Calculated properties

1. α-cristobalite SiO₂(101) slab bearing 4.9 single silanols (≡Si-OH) per square nanometer of surface, band of the bend of OH bonded to Zr (mixed with the torsion of OH bonded to Si; one mode per cell) at the reacting site after the step Zr-O-H* + HfCl4 → Zr-O-HfCl3* + HCl (earlier: ZrCl4 binds at O-H and loses Cl as HCl, then H2O replaces the grafted group's Cl with OH, releasing HCl (three times)), 1.6 nm² cell: rev-vdW-DF2 (remark: not checked against measurements; the product may have lower forms) infrared intensity per cell for polarization perpendicular to the surface 1.6 km/mol
2. pristine Si(001)(2×1), band of the symmetric stretch of H bonded to Ge and Si (one mode per cell) at the reacting site after the step Ge2H6(g) → Ge2H5* + H* (at the two atoms of one dimer (bare Ge and bare Ge)), 2.4 nm² cell: r2SCAN+rVV10 (remark: not checked against measurements; the product may have lower forms) infrared intensity per cell for polarization perpendicular to the surface 3.4 km/mol
3. hydroxylated α-Al2O3(0001), with 15.3 bridging OH per nm², band of the bend of OH bonded to two Al (the higher in wavenumber of 2 such; 2 modes per cell) at the reacting site after the step O-H* + HfBr4 → O-HfBr3* + HBr, 1.4 nm² cell: r2SCAN+rVV10 (remark: not checked against measurements; the product may have lower forms) infrared intensity per cell for polarization perpendicular to the surface 37 km/mol
4. pristine Mo(110), band of the antisymmetric deformation of CH3 bonded to Si (2 modes per cell) at the reacting site after the step SiHMe3 → SiMe3* + H*, 1.1 nm² cell: rev-vdW-DF2 (remark: not checked against measurements; the product may have lower forms) infrared intensity per cell for polarization perpendicular to the surface 0.5 km/mol
5. otherwise hydrogen-covered germanium (110) face, band of the bend of GeH bonded to three Ge (6 modes per cell) at the reacting site after the step Si2H6(g) → Si2H5* + H* (at two bonded surface atoms (bare Ge and bare Ge)), 1.4 nm² cell: r2SCAN+rVV10 (remark: not checked against measurements; the product may have lower forms) infrared intensity per cell for polarization perpendicular to the surface 3.0 km/mol
6. amorphous InGaZnO₄ slab bearing 6.9 OH per square nanometer of surface, band of the O-H stretch of hydrogen-bonded OH bonded to In and Zr (one mode per cell) at the reacting site after the step O-ZrCl3* + H2O → O-ZrCl2(OH)* + HCl (earlier: ZrCl4 binds at O-H and loses Cl as HCl), 1.2 nm² cell: DFT-PBEsol (remark: not checked against measurements; one small patch, and a learned potential made the glass; other bonds also changed, which the equation doesn't show; the product may have lower forms; rough, from few k-points) IR intensity per cell summed over both in-plane directions 1200 km/mol
7. β-Si3N4(0001) with 6.0 NH2 and 6.0 NH per nm², band of the antisymmetric N-H stretch of NH2 bonded to Si (one mode per cell) at the reacting site after the step N-H* + Hf(NMe2)4 → N-Hf(NMe2)3* + HNMe2, 1.5 nm² cell: r2SCAN+rVV10 (remark: not checked against measurements; the product may have lower forms) infrared intensity per cell for polarization perpendicular to the surface 0.7 km/mol
8. hydroxylated (1̄11) surface of monoclinic HfO₂ with 2.3 terminal OH/nm² and 2.3 bridging OH/nm², band of the umbrella of CH3 bonded to C (2 modes per cell) at the reacting site after the step O-H* + AlEt3 → O-AlEt2* + C2H6, 1.3 nm² cell: DFT-PBEsol (remark: not checked against measurements; the product may have lower forms) infrared intensity per cell for polarization perpendicular to the surface 0.1 km/mol
9. pristine Ir(111), band of the skeletal bend at N bonded to two C and two Ir (mixed with the skeletal bend at Ir bonded to 9 Ir and N; the 3rd highest in wavenumber of 3 such; one mode per cell) at the reacting site before the step SiMe3* → SiMe2* + Me* (earlier: SiMe3(NMe2) dissociates at its bond to NMe2), 1.0 nm² cell: DFT-PBEsol (remark: not checked against measurements) infrared intensity per cell for polarization perpendicular to the surface 0.0 km/mol
10. pristine Ru(0001), band of the torsion of CH3 bonded to C (the higher in wavenumber of 2 such; one mode per cell) at the reacting site after the step SiH3(NiPr2) → SiH3* + NiPr2*, 1.0 nm² cell: DFT-PBEsol (remark: not checked against measurements; the product may have lower forms) infrared intensity per cell for polarization perpendicular to the surface 0.3 km/mol